DFT results

Compound, Space group, Case, Functional, Remark, Result
C15 ScNi₂, -, -, SevenNet-l3i5 (machine-learned potential), without LO-TO splitting, highest zone-center phonon frequency 306 cm⁻¹
C₂H₈ClNOGe, "P-1, #2", in the C₂H₈ClNOSi lattice, evGW0@PBEsol, -, calculated band gap 6.93 eV
O6 Pb2 Ru1 Ta1, "P4/mmm, #123", -, DFT (LDA), doubtful, lowest optical phonon at the zone centre (negative if imaginary) 21.95 cm⁻¹
WMoRu5Ag, Amm2, -, DFT (r2SCAN), -, formation energy 0.15 eV per atom
Al6As5Sb, Pm, -, CAM-B3LYP, -, calculated smallest direct gap 4.355 eV; median energy of the optical transitions 7.864 eV
hexagonal terbium(III) oxide, -, +2% (0001) biaxial strain, DFT (PBEsol), -, "spin polarisation near the Fermi level -100 %; largest spin moment on one atom 5.810 μB; mean in-plane stress, positive in tension 5.038 GPa"
Ba2FePtO6, Fm-3m, -0.8% biaxial strain in the (110) plane, DFT (r2SCAN), -, density 7.993 g/cm³; mean distance to the nearest neighbour 2.165 Å; shortest distance from O to its first shell of neighbours 1.994 Å; longest distance from O to its first shell of neighbours 2.016 Å; strain normal to the (110) plane 0.606 %
rhenium triboride, "R-3m, #166", -1.5% (0001) biaxial strain, DFT (r2SCAN), -, "density of states within about 0.2 eV of the Fermi level 0.289 states/eV per atom; energy relative to the unstrained cell 7.158 meV/atom; mean in-plane stress, positive in tension -8.473 GPa"